First-principles data

crystal & space group & system & method & result \\
\hline
YScGe₂ & Pmc2₁ & neutral Ge monovacancy (next to 2 Ge, 3 Sc and 4 Y), 32-atom cell & GGA-PBEsol & density of states within about 0.4 eV of the Fermi level 0.598 states/eV per atom \\
Ag₂ZnAsS₄ & I4̄ & - & GGA-PBEsol & density of states within about 0.4 eV of the Fermi level 0.302 states/eV per atom \\
hP12-WB₂ & P6₃/mmc & Ga substituting for B (site 1 of 3), 12.5% Ga & rev-vdW-DF2 & density of states within about 0.4 eV of the Fermi level 0.377 states/eV per atom \\
Hf₃Zr₃RuS & P1 & - & GGA-PBEsol & density of states within about 0.4 eV of the Fermi level 0.700 states/eV per atom; energy of mixing from Zr6RuS and Hf6RuS in the P-1 structure 4.976 meV/atom \\